First-principles data

CH$_{2}$C(CH$_{2}$)O(a) → CH$_{2}$C(CH)O(a) + H(a) on the Ru(10-15) facet by optB88-vdW//rev-vdW-DF2 (remark: not checked against measurements) -> reaction energy with each species adsorbed separately 0.02 eV
cyclo[C(CHCH$_{3}$)CHCHCHCH]_ad + O_ad → cyclo[C(CHCH$_{2}$)CHCHCHCH]_ad + OH_ad on the (110) surface of Mo by RPBE//rev-vdW-DF2 (remark: not checked against measurements) -> reaction energy with each species adsorbed separately 0.44 eV